Computed values

MgS₂ (112̄0) surface (R3̄m), 5.9 Å slab
functional: DFT (PBEsol)
surface energy: 0.68 J m⁻²

alpha-titanium (0001) surface, 11.5 Å slab
functional: DFT (PBEsol)
surface energy: 2.15 J m⁻²
observed: Ti (P63/mmc): mean surface energy = 1.7 J/m²

GaPd₂ (010) surface (Pnma), 6.2 Å slab
functional: DFT (PBE)
surface energy: 1.33 J m⁻²

CdPbSeTe (112̄0) surface (R3m), 6.4 Å slab
functional: DFT (PBEsol)
surface energy: 0.30 J m⁻²

bct indium (001) surface, 13.6 Å slab
functional: WC
surface energy: 0.49 J m⁻²
observed: In (I4/mmm): mean surface energy = 0.674 J/m² (high temperature, near melting point)

Mo2N (R-3m), (10-11) surface, 12.2 Å film
functional: DFT (PBEsol)
remark: doubtful: it includes the strain energy of another functional's geometry
surface energy: 2.62 J m⁻²

AlGa₂In₂As₅ (112̄0) surface (R3m), 4.1 Å slab
functional: DFT (PBEsol)
surface energy: 0.50 J m⁻²

AgCuF4 (P21/c), (001) surface, 8.0 Å film
functional: DFT-LDA
surface energy: 0.30 J m⁻²

zinc-blende NbN (F-43m), (110) surface, 13.5 Å film
functional: PET-OMat-S (machine-learned potential)
surface energy: 0.32 J m⁻²

γ-copper(I) bromide (110) surface (F4̄3m), 6.1 Å slab
functional: revPBE
remark: doubtful: it includes the strain energy of another functional's geometry
surface energy: -0.16 J m⁻²

MgZnO2 (I41/amd), (001) surface, 8.6 Å film
functional: DFT (PBE)
surface energy: 0.71 J m⁻²

TiNb2CN2 (P-3m1), (10-10) surface, 8.1 Å film
functional: DFT-LDA
remark: doubtful: it includes the strain energy of another functional's geometry
surface energy: 3.08 J m⁻²